Relaxed structures from a DFT study of Fe on Sn's site in SnO2 (P42/mnm)

They can include metastable forms and reference structures, such as a clean host or a free molecule. Learned potentials proposed many of the starting structures, and made any amorphous part.

A periodic cell (FeO80Sn39, charge +1, net moment 3 μB), relaxed in HSE06:
120
Lattice="9.5091 -4.7546 -6.3757 -4.7546 -9.5091 6.3757 -9.5091 4.7546 -6.3757" pbc="T T T"
O 0.866 -0.866 -11.323
O 1.419 -3.263 -9.588
O -1.437 -1.439 -9.574
Sn 0 0 -9.6
O -3.251 1.428 -9.587
O -3.835 -5.687 -7.961
O -0.933 -3.842 -7.968
O 3.825 -3.824 -7.981
Sn -2.375 -2.374 -7.968
Sn 2.362 -2.374 -7.975
O -3.824 -0.917 -7.972
O 0.913 -0.917 -7.992
O -5.661 0.931 -7.977
O -3.399 -8.149 -6.376
O -1.496 -6.256 -6.376
O 3.296 -6.206 -6.376
Sn -0.013 -4.765 -6.376
Sn -4.752 -4.744 -6.376
Sn 4.739 -4.743 -6.376
O -3.297 -3.295 -6.376
O 1.442 -3.298 -6.376
O 6.189 -3.281 -6.376
O -1.45 -1.455 -6.376
O -6.211 -1.45 -6.376
Sn -4.748 0.004 -6.376
Sn 0 0 -6.376
O -8.038 1.432 -6.376
O -3.283 1.454 -6.376
O -5.621 -8.643 -4.947
O -0.936 -8.601 -4.794
O 3.844 -8.586 -4.782
Sn -2.404 -7.162 -4.783
Sn -7.133 -7.125 -4.802
Sn 2.377 -7.131 -4.781
Sn 7.158 -7.101 -4.783
O -3.835 -5.687 -4.79
O 0.911 -5.676 -4.782
O 5.691 -5.662 -4.794
O -5.668 -3.829 -4.777
O -0.933 -3.842 -4.784
O 3.826 -3.824 -4.771
Sn -7.132 -2.377 -4.781
Sn -2.375 -2.374 -4.783
Sn 2.362 -2.374 -4.777
O -8.596 -0.925 -4.777
O -3.824 -0.917 -4.779
O 0.913 -0.917 -4.76
O -5.661 0.93 -4.774
Sn -7.131 2.372 -4.802
O -1.503 -10.936 -3.212
Sn -0.007 -9.505 -3.191
Sn 4.77 -9.503 -3.186
O -3.318 -8.069 -3.198
O 1.455 -8.055 -3.19
O 6.227 -8.039 -3.195
O -6.173 -6.246 -3.212
O -1.472 -6.224 -3.195
O 3.3 -6.208 -3.19
Sn -9.517 -4.751 -3.185
Sn -0.015 -4.76 -3.186
Sn 4.762 -4.758 -3.191
Sn -4.739 -4.748 -3.19
O -8.054 -3.301 -3.186
O -3.282 -3.284 -3.181
O 1.419 -3.263 -3.163
O -10.981 -1.47 -3.181
O -6.209 -1.453 -3.186
O -1.437 -1.439 -3.178
Sn -9.524 -0.006 -3.19
Sn -4.747 -0.003 -3.185
Sn 0 0 -3.151
O -3.251 1.428 -3.164
Sn 2.376 -11.88 -1.574
O 0.907 -10.439 -1.601
O -5.667 -8.592 -1.616
O -0.931 -8.591 -1.597
O 3.841 -8.583 -1.599
Sn -7.116 -7.135 -1.599
Sn -2.379 -7.135 -1.592
Sn 2.377 -7.132 -1.594
O -8.58 -5.684 -1.605
O -3.821 -5.666 -1.592
O 0.914 -5.68 -1.599
O -10.445 -3.846 -1.581
O -5.665 -3.832 -1.594
O -0.92 -3.821 -1.586
Sn -11.913 -2.407 -1.593
Sn -7.132 -2.377 -1.595
Sn 2.378 -2.383 -1.574
Sn -2.351 -2.346 -1.593
O -8.598 -0.922 -1.594
O -3.818 -0.907 -1.581
O 0.867 -0.866 -1.429
O -1.472 -10.962 0
O 3.284 -10.94 0
Sn -0.007 -9.512 0
O -3.305 -8.054 0
O 1.457 -8.059 0
O -10.944 -6.227 0
O -6.196 -6.211 0
O -1.458 -6.214 0
Sn -9.494 -4.766 0
Sn -0.002 -4.764 0
Sn -4.741 -4.743 0
O -8.05 -3.302 0
O -3.258 -3.252 0
O -1.356 -1.359 0
Fe 0 0 0
O 0.906 -10.439 1.602
O -5.667 -8.592 1.616
O -0.931 -8.591 1.596
Sn -7.116 -7.135 1.599
Sn -2.379 -7.135 1.592
O -8.58 -5.684 1.605
O -3.821 -5.666 1.592
O -0.92 -3.821 1.585
O -1.504 -10.936 3.211
O -3.318 -8.069 3.198
O -6.173 -6.246 3.212
O -5.621 -8.643 4.947

A periodic cell (FeO80Sn39, net moment 4 μB), relaxed in HSE06:
120
Lattice="9.5091 -4.7546 -6.3757 -4.7546 -9.5091 6.3757 -9.5091 4.7546 -6.3757" pbc="T T T"
O 0.876 -0.879 -11.295
O 1.426 -3.268 -9.585
O -1.45 -1.441 -9.579
Sn 0.001 -0.001 -9.611
O -3.263 1.431 -9.584
O -3.824 -5.664 -7.967
O -0.92 -3.823 -7.973
O 3.82 -3.821 -7.976
Sn -2.374 -2.368 -7.976
Sn 2.364 -2.369 -7.976
O -3.831 -0.914 -7.97
O 0.913 -0.916 -7.992
O -5.671 0.936 -7.975
O -3.297 -8.054 -6.375
O -1.439 -6.202 -6.375
O 3.293 -6.208 -6.375
Sn -4.744 -4.745 -6.375
Sn -0.001 -4.749 -6.375
Sn 4.741 -4.747 -6.375
O -3.294 -3.285 -6.375
O 1.446 -3.286 -6.375
O 6.188 -3.284 -6.375
O -6.212 -1.449 -6.375
O -1.453 -1.449 -6.375
Sn -4.756 0.009 -6.375
Sn 0 0 -6.375
O -8.043 1.431 -6.375
O -3.285 1.45 -6.376
O -5.63 -8.632 -4.922
O -0.908 -8.594 -4.786
O 3.823 -8.601 -4.776
Sn -7.118 -7.14 -4.801
Sn -2.386 -7.148 -4.804
Sn 2.377 -7.132 -4.779
Sn 7.14 -7.115 -4.804
O -3.824 -5.664 -4.783
O 0.931 -5.662 -4.776
O 5.662 -5.67 -4.786
O -5.672 -3.827 -4.78
O -0.92 -3.823 -4.777
O 3.82 -3.82 -4.774
Sn -7.132 -2.377 -4.782
Sn -2.374 -2.368 -4.775
Sn 2.363 -2.368 -4.774
O -8.592 -0.927 -4.78
O -3.831 -0.914 -4.78
O 0.913 -0.916 -4.758
O -5.672 0.935 -4.776
Sn -7.146 2.386 -4.8
O -1.49 -10.941 -3.207
Sn 0.001 -9.51 -3.189
Sn 4.766 -9.504 -3.185
O -3.306 -8.067 -3.203
O 1.456 -8.055 -3.186
O 6.217 -8.038 -3.198
O -6.181 -6.242 -3.21
O -1.463 -6.225 -3.198
O 3.298 -6.208 -3.186
Sn -9.509 -4.755 -3.185
Sn -0.013 -4.759 -3.185
Sn 4.754 -4.753 -3.189
Sn -4.743 -4.749 -3.19
O -8.053 -3.301 -3.189
O -3.292 -3.283 -3.177
O 1.426 -3.267 -3.165
O -10.972 -1.471 -3.177
O -6.211 -1.454 -3.189
O -1.449 -1.441 -3.172
Sn -9.521 -0.005 -3.19
Sn -4.756 0.001 -3.186
O -3.265 1.432 -3.167
Sn -0.001 0.001 -3.14
Sn 2.391 -11.895 -1.575
O 0.917 -10.444 -1.599
O -5.668 -8.593 -1.617
O -0.924 -8.595 -1.594
O 3.837 -8.582 -1.595
Sn -7.119 -7.14 -1.601
Sn -2.381 -7.141 -1.6
Sn 2.377 -7.132 -1.593
O -8.575 -5.688 -1.601
O -3.835 -5.686 -1.598
O 0.917 -5.682 -1.595
O -10.417 -3.839 -1.589
O -5.686 -3.847 -1.599
O -0.931 -3.845 -1.592
Sn -11.895 -2.394 -1.571
Sn -7.132 -2.377 -1.596
Sn -2.369 -2.36 -1.571
Sn 2.363 -2.369 -1.574
O -8.578 -0.908 -1.598
O -3.847 -0.915 -1.589
O 0.875 -0.877 -1.453
O -1.47 -10.959 0.001
O 3.288 -10.94 0
Sn 0.001 -9.518 0
O -3.302 -8.06 0
O 1.457 -8.06 0.001
O -10.943 -6.225 0
O -6.201 -6.223 0
O -1.461 -6.224 0
Sn -9.496 -4.762 0
Sn -4.754 -4.76 0
Sn -0.011 -4.763 0
O -8.048 -3.301 0
O -3.316 -3.306 0
O -1.458 -1.455 0
Fe 0 0 0
O 0.916 -10.445 1.6
O -5.668 -8.593 1.617
O -0.924 -8.595 1.595
Sn -7.119 -7.14 1.601
Sn -2.381 -7.141 1.601
O -8.575 -5.688 1.602
O -3.835 -5.686 1.598
O -0.931 -3.845 1.592
O -1.492 -10.94 3.209
O -3.305 -8.068 3.204
O -6.181 -6.241 3.21
O -5.631 -8.63 4.92

A periodic cell (FeO80Sn39, charge -1, net moment 5 μB), relaxed in HSE06:
120
Lattice="9.5091 -4.7546 -6.3757 -4.7546 -9.5091 6.3757 -9.5091 4.7546 -6.3757" pbc="T T T"
O 0.913 -0.916 -11.181
O 1.448 -3.305 -9.562
O -1.461 -1.452 -9.559
Sn 0 0.001 -9.608
O -3.301 1.46 -9.56
O -3.828 -5.668 -7.971
O -0.929 -3.831 -7.969
O 3.82 -3.831 -7.968
Sn -2.386 -2.37 -7.974
Sn 2.365 -2.373 -7.972
O -3.846 -0.914 -7.965
O 0.916 -0.918 -7.977
O -5.692 0.935 -7.974
O -3.307 -8.066 -6.376
O -1.451 -6.213 -6.376
O 3.299 -6.208 -6.376
Sn -4.754 -4.756 -6.376
Sn -0.01 -4.756 -6.376
Sn 4.756 -4.746 -6.376
O -3.302 -3.294 -6.376
O 1.444 -3.297 -6.376
O 6.192 -3.283 -6.376
O -1.462 -1.453 -6.376
O -6.218 -1.448 -6.376
Sn -4.772 0.022 -6.376
Sn 0 0 -6.376
O -8.044 1.435 -6.376
O -3.295 1.458 -6.376
O -5.668 -8.592 -4.805
O -0.911 -8.596 -4.778
O 3.832 -8.588 -4.783
Sn -7.099 -7.158 -4.785
Sn -2.397 -7.16 -4.799
Sn 2.377 -7.131 -4.783
Sn 7.152 -7.103 -4.799
O -3.828 -5.668 -4.78
O 0.923 -5.675 -4.783
O 5.666 -5.667 -4.778
O -5.668 -3.822 -4.78
O -0.929 -3.831 -4.782
O 3.82 -3.831 -4.784
Sn -7.132 -2.377 -4.782
Sn -2.386 -2.37 -4.778
Sn 2.365 -2.373 -4.78
O -8.596 -0.932 -4.78
O -3.846 -0.914 -4.786
O 0.916 -0.918 -4.774
O -5.692 0.935 -4.778
Sn -7.164 2.405 -4.785
O -1.453 -10.968 -3.184
Sn 0.009 -9.522 -3.186
Sn 4.764 -9.503 -3.19
O -3.294 -8.056 -3.183
O 1.46 -8.057 -3.188
O 6.213 -8.042 -3.201
O -6.202 -6.204 -3.186
O -1.458 -6.221 -3.201
O 3.295 -6.206 -3.189
Sn -9.5 -4.767 -3.19
Sn -0.009 -4.759 -3.19
Sn -4.745 -4.749 -3.186
Sn 4.746 -4.741 -3.186
O -8.049 -3.302 -3.187
O -3.296 -3.287 -3.175
O 1.448 -3.305 -3.19
O -10.967 -1.466 -3.175
O -6.214 -1.452 -3.188
O -1.461 -1.452 -3.193
Sn -9.519 -0.005 -3.186
Sn -4.763 0.014 -3.19
O -3.301 1.46 -3.192
Sn 0 0 -3.144
Sn 2.41 -11.913 -1.591
O 0.937 -10.443 -1.598
O -5.67 -8.59 -1.602
O -0.909 -8.594 -1.59
O 3.841 -8.576 -1.596
Sn -7.119 -7.135 -1.596
Sn -2.369 -7.138 -1.598
Sn 2.377 -7.131 -1.594
O -8.574 -5.677 -1.592
O -3.825 -5.677 -1.594
O 0.913 -5.686 -1.596
O -10.421 -3.841 -1.598
O -5.677 -3.833 -1.593
O -0.926 -3.84 -1.596
Sn -11.906 -2.405 -1.577
Sn -7.132 -2.377 -1.593
Sn -2.357 -2.348 -1.577
Sn 2.345 -2.35 -1.591
O -8.587 -0.92 -1.593
O -3.843 -0.912 -1.598
O 0.913 -0.916 -1.571
O -1.459 -10.967 0
O 3.29 -10.943 0
Sn 0.017 -9.53 0
O -3.292 -8.055 0
O 1.463 -8.061 0
O -10.947 -6.225 0
O -6.198 -6.211 0
O -1.452 -6.214 0
Sn -9.51 -4.762 0
Sn -4.744 -4.751 0
Sn -0.001 -4.752 0
O -8.053 -3.3 0
O -3.303 -3.295 0
O -1.447 -1.442 0
Fe 0 0.001 0
O 0.938 -10.443 1.597
O -5.67 -8.59 1.601
O -0.909 -8.594 1.59
Sn -7.119 -7.135 1.596
Sn -2.369 -7.138 1.598
O -8.574 -5.677 1.592
O -3.825 -5.677 1.593
O -0.926 -3.84 1.595
O -1.453 -10.968 3.184
O -3.294 -8.056 3.183
O -6.202 -6.203 3.186
O -5.668 -8.592 4.805

A periodic cell (FeO80Sn39, charge +1, net moment 3 μB), relaxed in DD-r2SCAN (24.3% exact exchange):
120
Lattice="9.4416 -4.7208 -6.343 -4.7208 -9.4416 6.343 -9.4416 4.7208 -6.343" pbc="T T T"
O 0.865 -0.865 -11.255
O 1.408 -3.242 -9.538
O -1.426 -1.429 -9.523
Sn 0 0 -9.547
O -3.23 1.415 -9.537
O -3.806 -5.65 -7.92
O -0.928 -3.814 -7.926
O 3.797 -3.796 -7.94
Sn -2.358 -2.357 -7.927
Sn 2.346 -2.358 -7.933
O -3.795 -0.913 -7.931
O 0.909 -0.913 -7.949
O -5.623 0.926 -7.936
O -3.376 -8.093 -6.343
O -1.483 -6.209 -6.343
O 3.275 -6.161 -6.343
Sn -4.719 -4.712 -6.343
Sn -0.014 -4.733 -6.343
Sn 4.706 -4.71 -6.343
O -3.275 -3.274 -6.343
O 1.43 -3.278 -6.343
O 6.145 -3.262 -6.343
O -6.165 -1.438 -6.343
O -1.438 -1.443 -6.343
Sn -4.715 0.004 -6.343
Sn 0 0 -6.343
O -7.984 1.421 -6.343
O -3.262 1.442 -6.343
O -5.586 -8.577 -4.912
O -0.932 -8.538 -4.769
O 3.814 -8.524 -4.757
Sn -7.081 -7.077 -4.776
Sn -2.385 -7.11 -4.756
Sn 2.361 -7.081 -4.756
Sn 7.106 -7.053 -4.756
O -3.806 -5.65 -4.765
O 0.907 -5.639 -4.757
O 5.653 -5.625 -4.769
O -5.63 -3.801 -4.752
O -0.928 -3.813 -4.759
Sn -7.081 -2.36 -4.757
Sn -2.358 -2.357 -4.759
Sn 2.346 -2.358 -4.753
O -8.532 -0.92 -4.752
O -3.795 -0.913 -4.755
Sn -7.081 2.356 -4.776
O 3.797 -3.796 -4.746
O 0.909 -0.913 -4.737
O -5.623 0.926 -4.75
O -1.49 -10.858 -3.194
Sn -0.008 -9.438 -3.174
Sn 4.735 -9.436 -3.169
O -3.295 -8.013 -3.18
O 1.442 -8 -3.174
O 6.18 -7.985 -3.178
O -6.128 -6.199 -3.195
O -1.459 -6.177 -3.178
O 3.279 -6.162 -3.174
Sn -9.449 -4.718 -3.169
Sn -4.706 -4.716 -3.173
Sn -0.014 -4.726 -3.169
Sn 4.729 -4.724 -3.174
O -7.999 -3.28 -3.169
O -3.262 -3.264 -3.165
O -10.9 -1.457 -3.165
O -6.163 -1.441 -3.169
O -1.426 -1.429 -3.162
Sn -9.456 -0.005 -3.174
Sn -4.713 -0.003 -3.169
O 1.408 -3.242 -3.148
Sn 0 0 -3.138
O -3.23 1.416 -3.149
Sn 2.36 -11.797 -1.566
O 0.903 -10.368 -1.593
O -5.629 -8.529 -1.606
O -0.926 -8.529 -1.588
O 3.811 -8.522 -1.591
Sn -7.066 -7.083 -1.59
Sn -2.362 -7.084 -1.584
Sn 2.361 -7.081 -1.586
O -8.518 -5.646 -1.597
O -3.792 -5.628 -1.583
O 0.91 -5.641 -1.591
O -10.373 -3.817 -1.573
O -5.627 -3.803 -1.586
O -0.915 -3.792 -1.577
Sn -11.827 -2.389 -1.587
Sn -7.081 -2.36 -1.587
Sn 2.361 -2.365 -1.566
Sn -2.335 -2.332 -1.587
O -8.535 -0.918 -1.585
O -3.789 -0.904 -1.573
O 0.866 -0.865 -1.431
O -1.459 -10.884 0
O 3.263 -10.863 0
Sn -0.006 -9.446 0
O -3.283 -7.999 0
O 1.445 -8.004 0
O -10.866 -6.18 0
O -6.15 -6.164 0
O -1.445 -6.168 0
Sn -9.427 -4.732 0
Sn -4.707 -4.709 0
Sn -0.001 -4.73 0
O -7.995 -3.281 0
O -3.237 -3.232 0
O -1.345 -1.349 0
Fe 0 0 0
O 0.902 -10.368 1.594
O -5.629 -8.529 1.606
O -0.925 -8.529 1.588
Sn -7.066 -7.083 1.59
Sn -2.362 -7.084 1.584
O -8.518 -5.646 1.597
O -3.792 -5.628 1.584
O -0.915 -3.792 1.577
O -1.49 -10.857 3.194
O -3.295 -8.013 3.181
O -6.128 -6.199 3.195
O -5.586 -8.577 4.912

A periodic cell (FeO80Sn39, net moment 4 μB), relaxed in DD-r2SCAN (24.3% exact exchange):
120
Lattice="9.4416 -4.7208 -6.343 -4.7208 -9.4416 6.343 -9.4416 4.7208 -6.343" pbc="T T T"
O 0.875 -0.877 -11.226
Sn 0.001 -0.001 -9.558
O 1.415 -3.248 -9.534
O -1.438 -1.43 -9.528
O -3.243 1.421 -9.534
O -3.796 -5.627 -7.927
O -0.916 -3.795 -7.932
O 3.792 -3.793 -7.935
Sn -2.358 -2.352 -7.935
Sn 2.348 -2.353 -7.935
O -3.802 -0.91 -7.929
O 0.909 -0.912 -7.949
O -5.633 0.931 -7.935
O -3.281 -8.003 -6.343
O -1.431 -6.16 -6.343
O 3.273 -6.162 -6.343
Sn -4.711 -4.713 -6.343
Sn -0.002 -4.717 -6.342
Sn 4.709 -4.714 -6.343
O -3.273 -3.265 -6.343
O 1.434 -3.266 -6.342
O 6.144 -3.263 -6.343
O -6.166 -1.437 -6.343
O -1.441 -1.437 -6.343
Sn -4.723 0.009 -6.343
Sn 0 0 -6.343
O -7.989 1.42 -6.343
O -3.265 1.439 -6.343
O -5.595 -8.566 -4.887
O -0.905 -8.531 -4.761
O 3.795 -8.537 -4.753
Sn -7.068 -7.089 -4.775
Sn -2.372 -7.1 -4.778
Sn 2.36 -7.081 -4.755
Sn 7.092 -7.063 -4.778
O -3.796 -5.627 -4.759
O 0.925 -5.625 -4.752
O 5.626 -5.632 -4.761
O -5.633 -3.798 -4.755
O -0.916 -3.796 -4.754
Sn -7.081 -2.36 -4.758
Sn -2.358 -2.352 -4.751
O -8.53 -0.922 -4.755
O -3.802 -0.91 -4.756
O -5.634 0.93 -4.751
Sn -7.095 2.369 -4.774
O 3.792 -3.792 -4.749
Sn 2.347 -2.353 -4.75
O 0.908 -0.911 -4.735
O -1.477 -10.863 -3.19
Sn 0 -9.443 -3.173
Sn 4.733 -9.436 -3.169
O -3.284 -8.011 -3.184
O 1.444 -8 -3.17
O 6.171 -7.983 -3.182
O -6.136 -6.194 -3.192
O -1.45 -6.179 -3.182
O 3.276 -6.162 -3.17
Sn -9.442 -4.722 -3.169
Sn -4.709 -4.716 -3.173
Sn -0.013 -4.726 -3.169
Sn 4.72 -4.72 -3.173
O -7.998 -3.279 -3.172
O -3.271 -3.262 -3.16
O -10.892 -1.458 -3.16
O -6.165 -1.441 -3.172
O -1.437 -1.43 -3.158
Sn -9.454 -0.005 -3.173
Sn -4.721 0.001 -3.169
O -3.245 1.422 -3.153
O 1.415 -3.247 -3.15
Sn -0.001 0.001 -3.127
Sn 2.374 -11.81 -1.568
O 0.912 -10.372 -1.591
O -5.63 -8.53 -1.607
O -0.919 -8.532 -1.586
O 3.808 -8.519 -1.587
Sn -7.068 -7.088 -1.592
Sn -2.364 -7.089 -1.592
Sn 2.36 -7.081 -1.585
O -8.514 -5.649 -1.593
O -3.805 -5.646 -1.589
O 0.912 -5.643 -1.587
O -10.347 -3.81 -1.581
O -5.647 -3.816 -1.59
O -0.925 -3.814 -1.584
Sn -11.813 -2.379 -1.564
Sn -7.081 -2.36 -1.587
Sn 2.347 -2.352 -1.567
Sn -2.35 -2.342 -1.564
O -8.517 -0.904 -1.59
O -3.816 -0.91 -1.581
O 0.873 -0.875 -1.456
O -1.457 -10.88 0.001
O 3.267 -10.861 0
Sn 0.001 -9.45 0
O -3.28 -8.004 0
O 1.445 -8.005 0.001
O -10.865 -6.178 0.001
O -6.155 -6.175 0
O -1.448 -6.177 0
Sn -9.43 -4.728 0
Sn -4.719 -4.724 0
Sn -0.01 -4.729 0.001
O -7.994 -3.279 0
O -3.291 -3.281 0
O -1.441 -1.438 0
Fe 0 0 0.001
O 0.912 -10.372 1.592
O -5.63 -8.529 1.607
O -0.919 -8.532 1.587
Sn -7.069 -7.088 1.593
Sn -2.364 -7.089 1.592
O -8.514 -5.648 1.593
O -3.805 -5.646 1.589
O -0.925 -3.814 1.584
O -1.478 -10.862 3.191
O -3.284 -8.012 3.185
O -6.137 -6.193 3.192
O -5.597 -8.564 4.884

A periodic cell (FeO80Sn39, charge -1, net moment 5 μB), relaxed in DD-r2SCAN (24.3% exact exchange):
120
Lattice="9.4416 -4.7208 -6.343 -4.7208 -9.4416 6.343 -9.4416 4.7208 -6.343" pbc="T T T"
O 0.909 -0.912 -11.12
Sn 0 0.001 -9.557
O 1.436 -3.284 -9.512
O -1.449 -1.44 -9.508
O -3.281 1.449 -9.51
O -3.8 -5.63 -7.93
O -0.925 -3.802 -7.928
O 3.79 -3.803 -7.927
Sn -2.369 -2.354 -7.932
Sn 2.348 -2.357 -7.931
O -3.817 -0.91 -7.924
O 0.911 -0.914 -7.936
O -5.654 0.93 -7.932
O -3.287 -8.011 -6.343
O -1.44 -6.168 -6.343
O 3.277 -6.162 -6.343
Sn -4.72 -4.722 -6.343
Sn -0.011 -4.723 -6.343
Sn 4.721 -4.713 -6.343
O -3.281 -3.273 -6.343
O 1.432 -3.276 -6.343
O 6.145 -3.261 -6.343
O -6.172 -1.435 -6.343
O -1.45 -1.441 -6.343
Sn -4.738 0.022 -6.343
Sn 0 0.001 -6.343
O -7.989 1.422 -6.343
O -3.275 1.447 -6.343
O -5.631 -8.528 -4.777
O -0.908 -8.533 -4.753
O 3.803 -8.524 -4.759
Sn -7.051 -7.106 -4.761
Sn -2.382 -7.11 -4.774
Sn 2.36 -7.081 -4.758
Sn 7.102 -7.052 -4.774
O -3.8 -5.63 -4.755
O 0.917 -5.637 -4.759
O 5.628 -5.629 -4.753
O -5.63 -3.792 -4.755
O -0.925 -3.802 -4.758
O 3.79 -3.803 -4.759
Sn -7.082 -2.36 -4.757
Sn -2.369 -2.354 -4.753
Sn 2.348 -2.357 -4.755
O -8.534 -0.927 -4.755
O -3.817 -0.91 -4.761
O -5.654 0.93 -4.753
Sn -7.112 2.386 -4.761
O 0.911 -0.914 -4.75
O -1.441 -10.889 -3.167
Sn 0.008 -9.454 -3.169
Sn 4.73 -9.436 -3.174
O -3.273 -8.001 -3.165
O 1.447 -8.001 -3.172
O 6.167 -7.986 -3.184
O -6.158 -6.156 -3.169
O -1.447 -6.175 -3.185
O 3.273 -6.16 -3.172
Sn -9.434 -4.733 -3.173
Sn -4.711 -4.715 -3.169
Sn -0.01 -4.726 -3.174
Sn 4.712 -4.708 -3.169
O -7.995 -3.28 -3.171
O -3.275 -3.266 -3.158
O 1.436 -3.284 -3.173
O -10.888 -1.454 -3.158
O -6.169 -1.439 -3.171
O -1.449 -1.44 -3.177
Sn -9.452 -0.005 -3.169
Sn -4.73 0.013 -3.173
O -3.281 1.449 -3.175
Sn 0 0 -3.128
Sn 2.391 -11.827 -1.582
O 0.932 -10.37 -1.589
O -5.632 -8.527 -1.593
O -0.905 -8.531 -1.581
O 3.812 -8.513 -1.588
Sn -7.069 -7.084 -1.588
Sn -2.353 -7.087 -1.589
Sn 2.36 -7.081 -1.586
O -8.512 -5.638 -1.584
O -3.797 -5.639 -1.585
O 0.908 -5.648 -1.588
O -10.35 -3.812 -1.59
O -5.639 -3.804 -1.584
O -0.922 -3.811 -1.587
Sn -11.824 -2.389 -1.569
Sn -7.082 -2.36 -1.585
Sn -2.34 -2.331 -1.569
Sn 2.329 -2.335 -1.582
O -8.525 -0.916 -1.584
O -3.814 -0.908 -1.59
O 0.909 -0.913 -1.565
O -1.447 -10.887 0
O 3.267 -10.862 0
Sn 0.016 -9.462 0
O -3.271 -8 0
O 1.451 -8.005 0
O -10.867 -6.18 0
O -6.153 -6.165 0
O -1.44 -6.168 0
Sn -9.443 -4.728 0
Sn -4.711 -4.717 0
Sn -0.001 -4.718 0
O -7.998 -3.278 0
O -3.281 -3.272 0
O -1.435 -1.43 0
Fe 0 0.001 0
O 0.932 -10.37 1.59
O -5.632 -8.527 1.593
O -0.905 -8.531 1.582
Sn -7.069 -7.084 1.588
Sn -2.353 -7.087 1.59
O -8.512 -5.638 1.584
O -3.797 -5.639 1.585
O -0.922 -3.811 1.588
O -1.441 -10.889 3.168
O -3.273 -8.001 3.166
O -6.158 -6.156 3.17
O -5.631 -8.528 4.778

A periodic cell (FeO80Sn39, charge +1, net moment 3 μB), relaxed in r2SCAN:
120
Lattice="9.5192 -4.7596 -6.4013 -4.7596 -9.5192 6.4013 -9.5192 4.7596 -6.4013" pbc="T T T"
O 0.869 -0.869 -11.374
O 1.416 -3.266 -9.627
O -1.437 -1.44 -9.615
Sn 0 0 -9.642
O -3.253 1.425 -9.625
O -3.837 -5.693 -7.992
O -0.935 -3.844 -8
O 3.827 -3.827 -8.013
Sn -2.378 -2.376 -8
Sn 2.363 -2.376 -8.007
O -3.827 -0.919 -8.004
O 0.914 -0.919 -8.024
O -5.668 0.935 -8.01
O -3.4 -8.156 -6.401
O -1.492 -6.259 -6.401
O 3.3 -6.212 -6.401
Sn -0.013 -4.77 -6.401
Sn -4.757 -4.749 -6.401
Sn 4.743 -4.747 -6.401
O -3.301 -3.298 -6.401
O 1.441 -3.302 -6.401
O 6.193 -3.285 -6.401
O -1.451 -1.455 -6.401
O -6.217 -1.449 -6.401
Sn -4.754 0.006 -6.401
Sn 0 0 -6.401
O -8.047 1.429 -6.401
O -3.287 1.454 -6.401
O -5.629 -8.65 -4.972
O -0.937 -8.61 -4.814
O 3.846 -8.596 -4.8
Sn -2.406 -7.171 -4.806
Sn -7.137 -7.136 -4.821
Sn 2.38 -7.139 -4.799
Sn 7.166 -7.108 -4.806
O -3.837 -5.693 -4.81
O 0.914 -5.683 -4.8
O 5.696 -5.669 -4.814
O -5.674 -3.831 -4.795
O -0.935 -3.844 -4.802
O 3.828 -3.827 -4.789
Sn -7.139 -2.38 -4.8
Sn -2.378 -2.376 -4.802
Sn 2.363 -2.376 -4.796
O -8.604 -0.928 -4.795
O -3.827 -0.919 -4.798
O 0.914 -0.919 -4.778
O -5.669 0.934 -4.792
Sn -7.141 2.376 -4.821
O -1.506 -10.945 -3.224
Sn -0.007 -9.517 -3.203
Sn 4.776 -9.513 -3.198
O -3.322 -8.08 -3.213
O 1.455 -8.066 -3.203
O 6.233 -8.047 -3.209
O -6.176 -6.253 -3.225
O -1.473 -6.232 -3.209
O 3.304 -6.213 -3.203
Sn -9.526 -4.757 -3.197
Sn -4.743 -4.753 -3.203
Sn -0.016 -4.766 -3.198
Sn 4.767 -4.762 -3.203
O -8.064 -3.306 -3.198
O -3.286 -3.287 -3.191
O 1.416 -3.266 -3.175
O -10.992 -1.472 -3.192
O -6.215 -1.454 -3.198
O -1.437 -1.44 -3.188
Sn -9.535 -0.006 -3.203
Sn -4.752 -0.003 -3.197
Sn 0 0 -3.161
O -3.253 1.426 -3.177
Sn 2.382 -11.896 -1.58
O 0.909 -10.454 -1.609
O -5.673 -8.601 -1.623
O -0.932 -8.601 -1.603
O 3.845 -8.591 -1.606
Sn -7.122 -7.143 -1.605
Sn -2.381 -7.144 -1.599
Sn 2.38 -7.139 -1.601
O -8.587 -5.693 -1.612
O -3.824 -5.675 -1.598
O 0.915 -5.688 -1.606
O -10.456 -3.851 -1.587
O -5.673 -3.837 -1.601
O -0.923 -3.826 -1.591
Sn -11.925 -2.411 -1.595
Sn -7.139 -2.38 -1.601
Sn 2.378 -2.383 -1.58
Sn -2.353 -2.348 -1.595
O -8.605 -0.923 -1.601
O -3.823 -0.909 -1.587
O 0.87 -0.87 -1.429
O -1.473 -10.973 0
O 3.288 -10.949 0
Sn -0.005 -9.525 0
O -3.309 -8.064 0
O 1.458 -8.07 0
O -10.953 -6.234 0
O -6.201 -6.217 0
O -1.458 -6.221 0
Sn -9.502 -4.772 0
Sn -0.003 -4.771 0
Sn -4.746 -4.749 0
O -8.059 -3.307 0
O -3.267 -3.261 0
O -1.36 -1.364 0
Fe 0 0 0
O 0.909 -10.454 1.609
O -5.673 -8.601 1.623
O -0.932 -8.601 1.603
Sn -7.122 -7.143 1.606
Sn -2.381 -7.144 1.599
O -8.587 -5.692 1.613
O -3.824 -5.675 1.599
O -0.923 -3.826 1.591
O -1.506 -10.945 3.224
O -3.322 -8.08 3.214
O -6.176 -6.253 3.226
O -5.629 -8.65 4.973
